First-principles data

* Q³ α-cristobalite SiO2(101) surface (4.9 SiOH nm⁻²), band of the skeletal bend at C bonded to three C and N (mixed with the skeletal bend at Mo bonded to three N and O; rock of CH3 bonded to C; one mode per cell) at the reacting site after the step O-H* + Mo(NtBu)2(NMe2)2 → O-Mo(NtBu)2(NMe2)* + HNMe2, lateral cell size 1.6 nm²: DFT (PBEsol) (remark: such values missed their lab check in r2SCAN+rVV10; the product may have lower forms) harmonic frequency 448 cm-1
* hydroxylated α-Al2O3(0001) with a bridging OH density of 15.3 nm⁻², band of the bend of OH bonded to two Al (the highest in wavenumber of 3 such; 2 modes per cell) at the reacting site after the step Ru(dmbd)(CO)3 → Ru(dmbd)(CO)2* + CO (dmbd = 2,3-dimethylbutadiene), lateral cell size 1.4 nm²: r2SCAN+rVV10 (remark: such values missed their lab check in r2SCAN+rVV10; the product may have lower forms) intensity-weighted average harmonic wavenumber 922 cm-1, harmonic vibrational frequency upon H-to-D isotopic substitution 712 cm-1
* hydroxylated monoclinic HfO2(-111), with 2.3 terminal OH and 2.3 bridging OH per nm², band of the Hf-O stretch of O bonded to Hf and Mo (mixed with the antisymmetric Hf-O stretch of O bonded to three Hf and Mo; Mo-O stretch of O bonded to three Hf and Mo; one mode per cell) at the reacting site after the step O-H* + MoO2Cl2 → O-MoO2Cl* + HCl, 1.3 nm² cell: r2SCAN+rVV10 (remark: such values missed their lab check in r2SCAN+rVV10; the product may have lower forms) harmonic frequency 509 cm-1, harmonic vibrational frequency upon H-to-D isotopic substitution 511 cm-1
* hexagonal gallium(III) nitride, vacancy on the nitrogen sublattice next to beryllium replacing gallium (V_N–Be_Ga), charge 0, C3v symmetry, local vibrational mode: the 3rd highest of 3, in a phonon gap: HSE06 at r2SCAN's lattice (remark: its lab check passed, but had no case like this) harmonic vibrational frequency 446 cm-1
* wurtzite aluminum nitride (P63mc), interstitial nitrogen next to germanium replacing aluminum (N_i–Ge_Al), charge 0, Cs symmetry, local vibrational mode: the only one, an asymmetric N-N-Ge stretch: RPBE at r2SCAN's lattice harmonic vibrational frequency 1118 cm-1
* β-Si3N4(0001) surface terminated with 6.0 NH2 and 6.0 NH per nm², band of the N-H stretch of weakly hydrogen-bonded NH bonded to two Si (one mode per cell) at the reacting site before the step N-HfCl3* + N2H4 → N-HfCl2(NHNH2)* + HCl (earlier: HfCl4 binds at N-H and loses Cl as HCl), lateral cell size 1.5 nm²: rev-vdW-DF2 (remark: such values missed their lab check in r2SCAN+rVV10) harmonic frequency 3240 cm-1
* Ru(0001) with a (2×2) O adlayer at quarter-monolayer coverage in hcp hollows, band of the Al-C stretch of CH3 bonded to Al and Ru (mixed with the symmetric Ru-O stretch of O bonded to Al and three Ru; Al-C stretch of CH3 bonded to Al; the lower in wavenumber of 2 such; one mode per cell) at the reacting site after the step AlMe3 → AlMe2* + Me*, lateral cell size 1.0 nm²: DFT (PBEsol) (remark: such values missed their lab check in r2SCAN+rVV10; the product may have lower forms) harmonic frequency 480 cm-1
* zinc-blende GaP (F-43m), interstitial P, charge -1, C2 symmetry, local vibrational mode: the 2nd highest of 4 found about its light atoms: DFT (r2SCAN) harmonic vibrational frequency 446 cm-1, vibrational wavenumber in the harmonic approximation using a cell with 64 sites and a single k point 443 cm-1